First-principles data

At the HSE06 level, MoV₃Ta₂ (R3̄m, No. 166) shows a calculated band gap of 0.00 eV. At the PBEsol level, Ga₄InAgS₄Se₄ (P4̄2m, No. 111) (remark: without LO-TO splitting) shows a top zone-centre optical mode of 337 1/cm. At the PBEsol+DMFT level, SnNi₂Sb (P6̄m2, No. 187) shows a largest paramagnetic-state d-shell local moment at long times of 0.061 μB, a largest instantaneous d-shell magnetic moment of 0.964 μB and a quasiparticle mass enhancement of 1.232. According to HSE06, ScCd3AlO6 (R3m) (on the lattice of ScZn3AlO6) has a calculated lowest direct band-gap energy E_dir of 2.543 eV. At the r2SCAN level, TiNb2Cr (P4/mmm) (remark: without LO-TO splitting) shows a top zone-centre optical mode of 252 1/cm. At the r2SCAN+D3(BJ)-ATM+SOC level, InGa2BAs2P2 (Cm) shows a CBM effective mass of 0.14 m_e. At the Hartree-Fock level, ordered Mg₀.₅Zn₀.₅S (Pmc2₁, No. 26) shows a calculated lowest direct band-gap energy E_dir of 10.15 eV. At the HSE06 level, Sc2SeS (R-3m) shows a bulk modulus B0 of 97 GPa. At the PBEsol level, AlGa₂ZnIr₂Ti₃ (Amm2, No. 38) shows a D(E) averaged from about 0.2 eV below to about 0.2 eV above EF of 0.725 states/eV per atom, a polycrystalline shear modulus in the Voigt-Reuss-Hill approximation of 82.99 GPa, an E_VRH of 214.0 GPa, a Poisson's ratio νH in the Hill approximation of 0.289, a polycrystalline P-wave velocity of 5.435 km s⁻¹ and a polycrystalline transverse sound velocity of 2.960 km s⁻¹. At the mBJ level, TaLi₃Te₄ (P4̄3m, No. 215) shows a directionally averaged hole effective mass (harmonic mean) of 1.393 m_e. According to PBEsol, Sr2Se3 (I41md) has a bulk modulus B0 of 39 GPa. At the r2SCAN level, In₃B₄P₄As₃ (R3m, No. 160) shows an enthalpy of formation of -0.10 eV atom⁻¹. According to r2SCAN, K₂TeBr₄I₂ (I4/m, No. 87) has a CBM effective mass of 0.63 m_e. At the r2SCAN level, CdSn₄SeTe₄ (R3m, No. 160) shows a volume per atom of 30.8 Å³/atom. According to PET-OMat-S (machine-learned potential), Sn₄PtIr (P4/mmm, No. 123) ((001) plane strained biaxially by -1.6%) has a volume per atom of 22.4 Å³/atom. At the HSE06 level, Al₄InN₂As₃ (I4̄m2, No. 119) shows a D(E) averaged from about 0.2 eV below to about 0.2 eV above EF of 0.071 states/eV per atom. At the PET-MAD-S 1.6 (machine-learned potential) level, Ca3HfZr2Sb6 (Cm) shows a polycrystalline transverse sound velocity of 2.304 km s⁻¹ and an elastic Debye temperature θD of 249.8 K. At the PET-OMAD-S (machine-learned potential) level, GaMg₃N (Pm3̄m, No. 221) shows a polycrystalline shear modulus in the Voigt-Reuss-Hill approximation of 45.49 GPa, an E_VRH of 113.0 GPa, an elastic stiffness c11 of 118.2 GPa, an elastic stiffness c12 of 50.30 GPa, an elastic stiffness c44 of 55.34 GPa and a Poisson's ratio νH in the Hill approximation of 0.242. At the PBEsol level, Mg4NiGa (I422) shows an elastic stiffness c33 of 109.2 GPa, an elastic stiffness c44 of 37.28 GPa and a Poisson's ratio νH in the Hill approximation of 0.310. According to HSEsol, InAuZr (F4̄3m, No. 216) (remark: without LO-TO splitting) has a top zone-centre optical mode of 184 1/cm. At the WC level, CdZnSn2As4 (I-4) (at 3 GPa) shows a volume per atom of 25.3 Å³/atom. According to MACE-MPA-0 (machine-learned potential), Al₇AuBa₂ (P4̄m2, No. 115) has an enthalpy of formation of -0.32 eV atom⁻¹. According to LDA, ordered PbSnS₁.₅Se₀.₅ (R3̄m, No. 166) (remark: doubtful: the k-points may have missed a band edge, or a crossing of bands) has a calculated band gap of 0.32 eV. According to PBEsol, CdSrS₂O₈ (P3̄m1, No. 164) has a lowest Γ-point phonon frequency excluding acoustic modes (imaginary reported as negative) of -59.38 1/cm, a mean clamped-ion dielectric constant of 2.743, a n∞ (orientational average) of 1.656 and a birefringence (ne − no) of 0.012. According to HISS+SOC, ordered GeS₀.₂Se₀.₂Te₀.₆ (Cm, No. 8) has a calculated lowest direct band-gap energy E_dir of 1.239 eV. At the HSE06 level, TiAl5 (Cm) shows a D(E) averaged from about 0.2 eV below to about 0.2 eV above EF of 0.363 states/eV per atom. According to r2SCAN, Nb₃HfCN₃ (Pm3̄m, No. 221) has a D(E) averaged from about 0.2 eV below to about 0.2 eV above EF of 0.460 states/eV per atom, a polycrystalline shear modulus in the Voigt-Reuss-Hill approximation of 164.4 GPa, an E_VRH of 419.8 GPa, an elastic stiffness c11 of 629.4 GPa, an elastic stiffness c12 of 154.4 GPa and an elastic stiffness c44 of 128.1 GPa. According to MACE-MPA-0 (machine-learned potential), Mg6SnO8 (Fm-3m) has a lowest Γ-point phonon frequency excluding acoustic modes (imaginary reported as negative) of 149.8 1/cm. According to HSE06, BiTlAg₂Cl₆ (R3, No. 146) ((0001) plane strained biaxially by +3%, remaining dimensions unchanged) has a calculated lowest direct band-gap energy E_dir of 4.197 eV. According to r2SCAN, MnFe2 (Cmcm) (-2.4% biaxial strain in the (100) plane) has an a of 2.491 Å, a b lattice parameter of 12.40 Å, a c lattice constant of 3.778 Å, a ρ of 9.485 g cm⁻³, a mean nearest-neighbour distance of 2.353 Å and a minimum first-shell distance around Mn of 2.351 Å. At the MACE-MPA-0+D3(BJ) (machine-learned potential) level, ScAcTeO₆ (P312, No. 149) (ε_[0001] = +1%, uniaxial) (remark: without LO-TO splitting) shows a top zone-centre optical mode of 678 1/cm. At the PBEsol level, Zn₂HgS₃ (R3m, No. 160) shows a volume per atom of 21.1 Å³/atom.